| Crystal | Symmetry | Case | Functional | Remark | ω_max(Γ) [cm^-1] | observed |
|---|---|---|---|---|---|---|
| ordered W₀.₂₅Mo₀.₇₅S₁.₅Te₀.₅ | P3m1 | +2.4% biaxial strain in the (0001) plane | r2SCAN+rVV10 | without LO-TO splitting | 444 | - |
| ottemannite (Sn2S3) | Pnma | - | r2SCAN | without LO-TO splitting | 318 | - |
| K₂VMnF₆ | Fm3̄m | - | r2SCAN | without LO-TO splitting | 528 | - |
| CoMn₃Ni₄ | P4/mmm | +2.4% uniaxial strain along [110] | PBEsol | not the ground state; without LO-TO splitting | 286 | - |
| BaAg2GeS2Te2 | C2 | - | PBEsol | without LO-TO splitting | 370 | - |
| zirconium molybdate | C2/m | +3.38% shear strain between [100] and [010] | HSE06+D3(BJ) | without LO-TO splitting | 1045 | - |
| CdZnSnSe4 | I-4 | +2% biaxial strain in the (001) plane | PBEsol | without LO-TO splitting | 233 | - |
| SrScPt₂Zn | I4̄m2 | - | HSE06 | without LO-TO splitting | 252 | - |
| Ti₅MoCo₄ | P4/mmm | -1.5% biaxial strain in the (110) plane | PBEsol | without LO-TO splitting | 351 | - |
| Cu₄MnSe₄ | I4̄2m | - | PBEsol | without LO-TO splitting | 257 | - |
| SnGe5Se5Te | P3m1 | - | HSE06 | without LO-TO splitting | 207 | - |
| AsSe₂ | C2/m | - | r2SCAN+D3(BJ) | without LO-TO splitting | 283 | - |
| MgCu2Ga | P4/mmm | +2.4% shear strain between [100] and [001] | HISS | without LO-TO splitting | 297 | - |
| HfMo₃S₆Te₂ | P3m1 | - | rVV10 | without LO-TO splitting | 407 | - |
| NiHfN₂ | I4₁/amd | - | PBEsol | not the ground state; doubtful; without LO-TO splitting | 616 | - |
| β-beryllium oxide | - | +3% uniaxial strain along [100] | r2SCAN | without LO-TO splitting | 989 | unstrained BeO (bromellite, P63mc): highest zone-centre phonon = 1097 cm⁻¹ (Raman) |